Task: estimate the r²SCAN+U+rVV10 result for In2VBr5 (Fmm2).
Answer: hole density of states mass 2.3 m_e, effective density of valence states at 300 K 8.8e+19 per cm³ and distance to the next valence band of its spin 0.02 eV